Computed values

Compound  Case  Theory  Remark  Highest occupied electronic level measured from that of the polar Pca2_1 structure, with energies lined up at the anions [eV]  E$_{CBM}$ − E$_{CBM}$(polar Pca21 phase), aligned at the anions [eV]
P42/nmc tetragonal Hf$_{0.5}$Zr$_{0.5}$O$_{2}$ containing 6.25% tellurium on the metal sites  0 GPa, Hf$_{15}$Zr$_{15}$Te$_{2}$O$_{64}$ quasirandom supercell, single configuration  HSE06 on r2SCAN+rVV10 geometries  not checked against measurements  -0.09  0.08
monoclinic (P21/c) HfO2 with Sc on 6.25% of the cation sites, compensating vacancies on 1.56% of the O sites and uncompensated vacancies on 3.12% of the O sites  stress-free, one quasi-random Hf30Sc2O61 cell  HSE06 on r2SCAN+rVV10 geometries  not checked against measurements  0.67  0.15
nonpolar orthorhombic Pbcn HfO$_{2}$ co-doped with 12.5% V on the cation sublattice and 6.25% N on the anion sublattice  0 GPa, Hf$_{28}$V$_{4}$O$_{60}$N$_{4}$ quasirandom supercell, single configuration  HSE06 on r2SCAN+rVV10 geometries  not checked against measurements  -0.15  -0.12
antipolar orthorhombic (Pbca) Hf0.5Zr0.5O2 with La on 6.25% of the cation sites, Ti on 3.12% of the cation sites and compensating vacancies on 1.56% of the O sites  stress-free, one quasi-random Zr15Hf14La2TiO63 cell  HSE06 on r2SCAN+rVV10 geometries  not checked against measurements  -0.02  0.06
O-deficient, N-doped tetragonal Hf$_{0.5}$Zr$_{0.5}$O$_{2}$ (P42/nmc) with 3.12% N on anion sites and 1.56% compensating vacancies on O sites  0 GPa, Hf$_{16}$Zr$_{16}$O$_{61}$N$_{2}$ quasirandom supercell, single configuration  HSE06 on r2SCAN+rVV10 geometries  not checked against measurements  0.13  0.67
yttrium and tantalum co-doped ZrO$_{2}$, antipolar orthorhombic phase (Pbca), at 6.25% and 6.25% of cation sites, respectively  0 GPa, Zr$_{28}$Y$_{2}$Ta$_{2}$O$_{64}$ quasirandom supercell, single configuration  HSE06 on r2SCAN+rVV10 geometries  not checked against measurements  -0.12  -0.15
antipolar Pbca phase of HfO$_{2}$ with uncompensated oxygen vacancies at 1.56% of the oxygen sites  no applied stress or strain, modeled with a Hf$_{32}$O$_{63}$ cell  HSE06 on r2SCAN+rVV10 geometries  not checked against measurements  -0.02  -0.01
Mn-doped tetragonal (P42/nmc) HfO$_{2}$ with Mn on 3.12% of cation sites and compensating vacancies on 1.56% of O sites  0 GPa, Hf$_{31}$MnO$_{63}$ quasirandom supercell, single configuration  HSE06 on r2SCAN+rVV10 geometries  not checked against measurements  -0.21  0.58
lanthanum and titanium co-doped monoclinic ZrO$_{2}$ (P21/c) on 6.25% and 3.12% of cation sites respectively, with 1.56% of O sites vacant for charge compensation  0 GPa, Zr$_{29}$La$_{2}$TiO$_{63}$ quasirandom supercell, single configuration  HSE06 on r2SCAN+rVV10 geometries  not checked against measurements  -0.02  -0.28
monoclinic (P21/c) Hf0.5Zr0.5O2 with Ti on 9.38% of the cation sites  stress-free, one quasi-random Zr15Hf14Ti3O64 cell  HSE06 on r2SCAN+rVV10 geometries  not checked against measurements  0.04  -0.03
aluminum and silicon co-doped monoclinic Hf$_{0.5}$Zr$_{0.5}$O$_{2}$ (P21/c) on 12.5% and 6.25% of cation sites respectively, with 3.12% of O sites vacant for charge compensation  0 GPa, Hf$_{13}$Zr$_{13}$Al$_{4}$Si$_{2}$O$_{62}$ quasirandom supercell, single configuration  HSE06 on r2SCAN+rVV10 geometries  not checked against measurements; the polar phase is strongly distorted  0.01  0.70
Gd/Si co-doped HfO$_{2}$ (6.25/3.12 cat.%, antipolar o-phase, Pbca) with 1.56% of its O sites vacant for charge balance  0 GPa, Hf$_{29}$Gd$_{2}$SiO$_{63}$ quasirandom supercell, single configuration  HSE06 on r2SCAN+rVV10 geometries  not checked against measurements; 4f levels left out  -0.12  0.15
Ca-doped antipolar o-Hf$_{0.5}$Zr$_{0.5}$O$_{2}$ (Pbca), Ca on 3.12% of cation sites, 1.56% compensating and 1.56% uncompensated V_O as fractions of O sites  0 GPa, Zr$_{16}$Hf$_{15}$CaO$_{62}$ quasirandom supercell, single configuration  HSE06 on r2SCAN+rVV10 geometries  not checked against measurements  0.10  0.07
monoclinic ZrO$_{2}$ (P21/c) alloyed with In and Nb at 12.5% and 12.5% of the metal sites, respectively  0 GPa, Zr$_{24}$In$_{4}$Nb$_{4}$O$_{64}$ quasirandom supercell, single configuration  HSE06 on r2SCAN+rVV10 geometries  not checked against measurements  -0.01  -0.22
antipolar orthorhombic (Pbca) ZrO2 with Y on 6.25% of the cation sites and Nb on 6.25% of the cation sites  stress-free, one quasi-random Zr28Y2Nb2O64 cell  HSE06 on r2SCAN+rVV10 geometries  not checked against measurements  -0.13  -0.10
m-phase (P21/c) ZrO$_{2}$ containing 6.25 at.% Y on a cation basis and compensating V_O on 1.56% of the O sites, with Y successively filling adjacent cation planes parallel to (001) of the polar phase  no applied stress or strain, modeled with a Zr$_{30}$Y$_{2}$O$_{63}$ cell  HSE06 on r2SCAN+rVV10 geometries  not checked against measurements  -0.02  -0.04
P42/nmc tetragonal Hf$_{0.5}$Zr$_{0.5}$O$_{2}$ containing 3.12% cerium on the metal sites  0 GPa, Zr$_{16}$Hf$_{15}$CeO$_{64}$ quasirandom supercell, single configuration  HSE06 on r2SCAN+rVV10 geometries  not checked against measurements  -0.20  0.10
cation–anion co-doped tetragonal ZrO$_{2}$ (P42/nmc) with Nb on 3.12% of cation sites and N on 1.56% of anion sites  0 GPa, Zr$_{31}$NbO$_{63}$N quasirandom supercell, single configuration  HSE06 on r2SCAN+rVV10 geometries  not checked against measurements  -0.05  0.20
O-deficient, Sm-doped monoclinic Hf$_{0.5}$Zr$_{0.5}$O$_{2}$ (P21/c), 18.8% of cation sites holding Sm and 4.69% of O sites empty for charge neutrality  0 GPa, Hf$_{13}$Zr$_{13}$Sm$_{6}$O$_{61}$ quasirandom supercell, single configuration  HSE06 on r2SCAN+rVV10 geometries  not checked against measurements; the polar phase is strongly distorted; a more distorted form of the stress-free polar phase is lower; 4f levels left out  -0.05  -0.06
Pb-doped tetragonal (P42/nmc) HfO$_{2}$ with Pb on 3.12% of cation sites and compensating vacancies on 1.56% of O sites  0 GPa, Hf$_{31}$PbO$_{63}$ quasirandom supercell, single configuration  HSE06 on r2SCAN+rVV10 geometries  not checked against measurements; the tetragonal cell is distorted, and is tetragonal only on average  0.02  0.77
Gd/Nb co-doped tetragonal Hf$_{0.5}$Zr$_{0.5}$O$_{2}$ (P42/nmc) with 12.5% Gd and 12.5% Nb on the cation sites  0 GPa, Hf$_{12}$Zr$_{12}$Gd$_{4}$Nb$_{4}$O$_{64}$ quasirandom supercell, single configuration  HSE06 on r2SCAN+rVV10 geometries  not checked against measurements; 4f levels left out  -0.09  0.18
Pbcn-phase Hf$_{0.5}$Zr$_{0.5}$O$_{2}$ with In and Ta substituting 6.25% and 6.25% of the cations, respectively  0 GPa, Hf$_{14}$Zr$_{14}$In$_{2}$Ta$_{2}$O$_{64}$ quasirandom supercell, single configuration  HSE06 on r2SCAN+rVV10 geometries  not checked against measurements  -0.33  0.12
monoclinic (P21/c) ZrO2 with Y on 6.25% of the cation sites and F on 3.12% of the anion sites  stress-free, one quasi-random Zr30Y2O62F2 cell  HSE06 on r2SCAN+rVV10 geometries  not checked against measurements  0.00  -0.25
non-polar orthorhombic (Pbcn) HfO2 with Y on 6.25% of the cation sites, compensating vacancies on 1.56% of the O sites and uncompensated vacancies on 1.56% of the O sites  0 GPa, Hf$_{30}$Y$_{2}$O$_{62}$ quasirandom supercell, single configuration  HSE06 on r2SCAN+rVV10 geometries  not checked against measurements; an electronic state is unsure  -0.25  -0.42
lanthanum and tantalum co-doped Hf$_{0.5}$Zr$_{0.5}$O$_{2}$, antipolar orthorhombic phase (Pbca), at 6.25% and 6.25% of cation sites, respectively  0 GPa, Hf$_{14}$Zr$_{14}$La$_{2}$Ta$_{2}$O$_{64}$ quasirandom supercell, single configuration  HSE06 on r2SCAN+rVV10 geometries  not checked against measurements  -0.03  -0.11
tetragonal (P42/nmc) Hf0.5Zr0.5O2 with Er on 12.5% of the cation sites and compensating vacancies on 3.12% of the O sites  stress-free, one quasi-random Hf14Zr14Er4O62 cell  HSE06 on r2SCAN+rVV10 geometries  not checked against measurements; 4f levels left out  -0.06  0.25
m-phase (P21/c) HfO$_{2}$ containing 6.25 at.% Al on a cation basis and compensating V_O on 1.56% of the O sites, with Al successively filling adjacent cation planes parallel to (001) of the polar phase  no applied stress or strain, modeled with a Hf$_{30}$Al$_{2}$O$_{63}$ cell  HSE06 on r2SCAN+rVV10 geometries  not checked against measurements  0.07  -0.08
Zn-doped tetragonal (P42/nmc) Hf$_{0.5}$Zr$_{0.5}$O$_{2}$ with Zn on 3.12% of cation sites and compensating vacancies on 1.56% of O sites  0 GPa, Zr$_{16}$Hf$_{15}$ZnO$_{63}$ quasirandom supercell, single configuration  HSE06 on r2SCAN+rVV10 geometries  not checked against measurements  -0.17  0.38
La-doped tetragonal (P42/nmc) Hf$_{0.5}$Zr$_{0.5}$O$_{2}$ with La on 6.25% of cation sites and compensating vacancies on 1.56% of O sites  0 GPa, Hf$_{15}$Zr$_{15}$La$_{2}$O$_{63}$ quasirandom supercell, single configuration  HSE06 on r2SCAN+rVV10 geometries  not checked against measurements; the tetragonal cell is distorted, and is tetragonal only on average  -0.08  0.55
Pbca ZrO$_{2}$ with 6.25% Ge cation-site substitution and 1.56% uncompensated O-site vacancies  0 GPa, Zr$_{30}$Ge$_{2}$O$_{63}$ quasirandom supercell, single configuration  HSE06 on r2SCAN+rVV10 geometries  not checked against measurements  0.02  0.13
tetragonal (P42/nmc) Hf0.5Zr0.5O2 with Gd on 18.8% of the cation sites and compensating vacancies on 4.69% of the O sites  stress-free, one quasi-random Hf13Zr13Gd6O61 cell  HSE06 on r2SCAN+rVV10 geometries  not checked against measurements; the polar phase is strongly distorted; a more distorted form of the stress-free polar phase is lower; the tetragonal cell is distorted, and is tetragonal only on average; nearer to cubic than to tetragonal; 4f levels left out  -0.02  0.24
P42/nmc HfO$_{2}$ containing 6.25 cation% W and compensating cation vacancies on 3.12% of the cation sites  0 GPa, Hf$_{29}$W$_{2}$O$_{64}$ quasirandom supercell, single configuration  HSE06 on r2SCAN+rVV10 geometries  not checked against measurements; the tetragonal cell is distorted, and is tetragonal only on average  -0.08  0.36